compound; space group; case; theory; electron work function [eV]
SrNiIn₄; Cmcm; (130) surface, no spin; DFT-PBEsol; 4.0
MgB; R3̄m; (0001) surface; DFT-r2SCAN; 4.2
Th₂Cu₇Al₃; P2/m; (100) surface; DFT-r2SCAN; 4.0
ScTi₂N₃; Immm; (010) surface; DFT-r2SCAN; 2.5
Ba₆Ag₂Zn; Fmmm; (010) surface; DFT-r2SCAN; 2.8
Y₄ThN₅; I4/m; (310) surface; DFT-r2SCAN; 1.6
MgRu₂Sb; Fm3̄m; (110) surface; DFT-r2SCAN; 4.3
MgNi5B2; Immm; (100) surface, no spin; DFT-r2SCAN; 4.4